DFT results

Calculations on a Zn atom (bonded to 3 O; to 4 O without the defect; 2.58 Å from the defect) at an O vacancy (charge 0; the missing O was bonded to 1 In and 3 Zn; nearest metals Zn at 1.6 Å, Zn at 1.7 Å, In at 2.2 Å, Zn at 2.6 Å and Zn at 3.1 Å) in a-InZnO (In:Zn = 1:5) with DFT-r2SCAN (remark: such values missed their lab check; a learned potential made the glass) yield a ⁶⁷Zn C_Q of 40.6 MHz and an electric-field-gradient (EFG) asymmetry η of 0.50.
Calculations on a free pair of neutral palladium and osmium atoms (lowest electronic state found, relative to the separate atoms) with scalar-relativistic r²SCAN (remark: not checked against measurements; lacks spin-orbit coupling, which matters here) yield an interaction energy ΔE_int at 1.1 Å of 150.3 eV, an interaction energy ΔE_int at 1.2 Å of 92.10 eV, an interaction energy ΔE_int at 1.3 Å of 56.34 eV, an interaction energy ΔE_int at 1.4 Å of 34.34 eV, an interaction energy ΔE_int at 1.5 Å of 20.45 eV and an interaction energy ΔE_int at 1.6 Å of 11.79 eV.
Calculations on a free-standing 2H-WSe₂ monolayer containing Cl_Se next to V_Se in the opposite Se sublayer with dielectric-dependent range-separated hybrid r²SCAN (remark: such values missed their lab check) yield a (+/0) charge transition level above the VBM of 1.01 eV, a (+/0) charge transition level below the CBM of 1.57 eV, a charge-state transition energy E(+1/0) on the absolute vacuum scale of -4.76 eV, a (0/-) charge transition level above the VBM of 2.01 eV, a (0/-) charge transition level below the CBM of 0.56 eV and a charge-state transition energy E(0/-1) on the absolute vacuum scale of -3.75 eV.
Calculations on an isolated pair of neutral Li and Mo atoms (lowest electronic state found, spin-unrestricted) with scalar-relativistic CCSD(T) (remark: unlike r2SCAN's) yield a twice the total spin projection (2S_z) at 0.5 Å of 1, a twice the total spin projection (2S_z) at 1.1 Å of 1, a twice the total spin projection (2S_z) at 1.2 Å of 1, a twice the total spin projection (2S_z) at 1.3 Å of 1 and a twice the total spin projection (2S_z) at 1.4 Å of 1.
With DFT-r2SCAN, we obtain for an H atom (of a hydroxyl; nearest O at 1.008 and 1.61 Å; its O has In at 2.08 Å (which has 5 O), In at 2.12 Å (5 O)) at interstitial H (charge -1; as a hydroxyl; nearest metals In at 2.6 Å, In at 2.6 Å, In at 2.8 Å, In at 2.9 Å and In at 3.0 Å) in a-InGaZnO (In:Ga:Zn = 10:1:1) (remark: such values missed their lab check, which had only other elements; a learned potential made the glass; it may ionize in a larger cell; metals trap two of the electrons, and in HSE06 such forms are almost never as stable as charge +1; includes a lasting rearrangement of the glass) a ²H NMR quadrupolar coupling parameter C_Q of 0.172 MHz and an electric-field-gradient (EFG) asymmetry η of 0.09.
Calculations on an O atom (bonded to C, and to Si of the surface) of intact adsorbed acetylacetone (enol) on dried amorphous SiO2, with strained, exposed Si and 1.4 free OH per nm² (coverage 0.69 per nm²) with r²SCAN ΔSCF on r²SCAN+rVV10 geometries (remark: its lab check passed, but had no case like this; one small patch, and a learned potential made the glass; the surface is metastable, as it has a lower form; at best metastable, as a reacted form is lower) yield an EB(O 1s) (adsorbate-free surface E_vac = 0, calibrated to one experimental line) of 538.81 eV, a XPS chemical shift of O 1s from the substrate component of 0.64 eV, an initial-state part of BE(O 1s) − BE(substrate O 1s) of 0.93 eV and a final-state (screening) contribution to the O 1s binding energy shift from the substrate line of -0.29 eV.
Calculations on an O atom (bonded to 2 In and 1 Ga; 3.82 Å from the defect) at an O vacancy holding one H (charge -1; as H on metal; the missing O was bonded to 2 In and 2 Zn; nearest metals In at 1.5 Å, In at 2.1 Å, Zn at 2.5 Å, Zn at 2.6 Å and Ga at 3.9 Å) in low-density amorphous structure of InGaZnO₄ at 5.24 grams per cubic centimetre with HSE06 on r²SCAN geometries (remark: such values missed their lab check; a learned potential made the glass; metals trap two of the electrons, and in HSE06 such forms are almost never as stable as charge +1) yield a C_Q (e²qQ/h) of ¹⁷O of 4.99 MHz.
With DFT (LDA), we obtain for Hf₀.₅Zr₀.₅O₂ (polar orthorhombic Pca2₁) doped with Lu on 12.5% of the cation sublattice and charge-balanced by vacancies on 3.12% of O sites (stress-free, one quasi-random Hf14Zr14Lu4O62 cell, single domain, axis 1 the long one and 3 along the polarization as counted from fluorite) (remark: not checked against measurements; functionals disagree widely) a piezoelectric coefficient d33 of -1.8 pm/V and a clamped-film piezoelectric coefficient d33,f along c of -1.63 pm/V.
Calculations on gaseous Y(OH)2⁺ (singlet, cation of: dihydroxoyttrium) with ωB97X-D3(BJ) yield a ZPVE of 0.707 eV, a minimum harmonic frequency ω_min of 138 cm-1 and a max. harmonic vib. freq. of 3939 cm-1.
Calculations on the initial uptake of tetrakis(dimethylamido)hafnium after the inhibitor 1,2,4-triazole (100 Pa; a full layer wherever it stays) on pristine W(110) compared to a-HfO₂ with a surface OH density of 6.7 per nm² (precursor at 10 Pa) with transition-state theory on r²SCAN+rVV10 (no better than guessing on published processes) (remark: this method missed its lab check on sticking probabilities; first steps on ideal surfaces, not a film's selectivity; one patch of a glass that a learned potential made; the limits are for a further step that takes 1 s or no time; this approach missed its lab check on selectivity; uptake on W(110) may be too high) yield a lower limit of log10 r_uptake(W(110)) − log10 r_uptake(HfO₂) at 150 °C of 0.1 and an upper limit of the common logarithm of the uptake rate on W(110) divided by that on HfO₂, 150 °C of 2.3.
With transition-state theory on PBE0-D3(BJ), we obtain for the gas-phase reaction Si(OEt)4 → Si(OH)(OEt)3 + C2H4 (remark: not checked against measurements) a log10 of the high-pressure-limit unimolecular rate constant k∞ in s⁻¹ at 200 °C of -14.6, a log10 of the high-pressure-limit unimolecular rate constant k∞ in s⁻¹ at 300 °C of -9.5 and a log10 of the high-pressure-limit unimolecular rate constant k∞ in s⁻¹ at 400 °C of -5.9.
With DFT-HSE06, we obtain for H on O's site in HfZrO4 (space group P-1) (an ordered alloy, on the 2i site with 1 Hf + 2 Zr + 1 O neighbours at a mean 2.20 Å, with the pure elements as reservoirs) (remark: not checked against measurements) a formation energy with the Fermi level at midgap of 3.58 eV, a defect charge state q (EF at midgap) of 1 e, a formation energy at the VBM for charge state +1 of 0.86 eV, a formation energy at the VBM for charge state 0 of 5.98 eV and a formation energy at the VBM for charge state -1 of 11.19 eV.
With ωB97M-V/SMD//B3LYP-D4 with 12 explicit outer waters plus a DLPNO-CCSD(T) correction found without them, we obtain for the aqueous equilibrium [InF(H2O)5]²⁺ ⇌ [InF(OH)(H2O)4]⁺ + H⁺ (remark: the same calculation in ωB97M-V/SMD missed its lab check; the method's mean absolute error on like measurements is 1.9 log units) a −log₁₀ Ka (T = 25 °C) of 3.9.
With DFT-r2SCAN, we obtain for substitutional Zn on the Ti site (Zn_Ti) in anatase TiO₂ (in its lowest form at each charge) (remark: not checked against measurements) a P_min (q = -2, EF at VBM), lowest principal value of the elastic dipole tensor Pij (P > 0 for expansion) of 2.4 eV, an intermediate principal value of the elastic dipole tensor (positive = expansive) for charge state -2, Fermi level at the VBM of 8.4 eV and a largest principal elastic dipole component, q = -2, Fermi level referenced to and set at the VBM (positive sign for lattice dilation) of 8.4 eV.
With DFT-HSE06, we obtain for substitutional Be on the Ta site (Be_Ta) in B-Ta₂O₅ (remark: this charge state isn't settled) a closest beryllium–oxygen distance, charge state +3 of 1.58 angstrom, an off-centre displacement of the Be atom at charge +3 of 1.62 angstrom, a closest beryllium–oxygen distance, charge state +2 of 1.64 angstrom, an off-centre displacement of the Be atom at charge +2 of 1.61 angstrom, a closest beryllium–oxygen distance, charge state +1 of 1.56 angstrom and an off-centre displacement of the Be atom at charge +1 of 0.93 angstrom.
With DFT-r2SCAN, we obtain for the recoil ejection of GeH2 from the surface of H-terminated Si₀.₅Ge₀.₅(100)-(2×1) (one H per dimer atom) after addition of 2.4 HF per nm² (kick along the outward normal to the group GeH2 as a whole, which has 1 Ge-Si and 1 Ge-Ge bonds to the surface and whose Ge lies 2.98 Å below the highest atom, 1.22 nm² cell at 0 K) (remark: Bader's method divides the host's own bonds unreliably) a net atomic charge from Bader analysis of the Ge atom about to be kicked of 0.45 e, an average QTAIM charge of the Ge atoms directly bonded to it before the impulse of -0.14 e and an average QTAIM charge of the Si atoms directly bonded to it before the impulse of 0.16 e.